monoclinic HfO2 (P21/c), C on O's site next to W on Hf's site, charge -2, spin 1, on the O site with 4 Hf at a mean 2.20 Å, about C1 symmetry, nucleus: Hf with 7 O at 2.02 to 2.31 Å, 3.29 Å from the atom with the most spin / PBEsol on HSE06 geometries / net spin on the atom (in its Voronoi cell) 0.005 electrons
4H-SiC (P63mc), S on C's site, 4H polytype, charge +1, spin 1/2, on the hexagonal site of C, about Cs symmetry, nucleus: Si with 4 C at 1.87 to 1.89 Å, 3.12 Å from the atom with the most spin, mean of 2 alike / DD-PBE0 on HSE06 geometries / net spin on the atom (in its Voronoi cell) 0.015 electrons
diamond cubic Si (Fd-3m), Au on Si's site next to interstitial vanadium (V, which isn't a vacancy), charge +2, spin 1, about C2v symmetry, nucleus: V with 9 Si at 2.45 to 2.77 Å and 1 Au at 2.75 Å, part of the defect and with the most spin / DD-PBE0 on HSE06 geometries / net spin on the atom (in its Voronoi cell) 1.820 electrons
zinc blende GaAs (F-43m), defect pair of the Ga vacancy and As on the Ga site (V_Ga–As_Ga), charge -2, spin 1/2, about Cs symmetry, nucleus: As with 3 Ga at 2.43 to 2.44 Å, 7.84 Å from the atom with the most spin / r2SCAN on HSE06 geometries / net spin on the atom (in its Voronoi cell) 0.018 electrons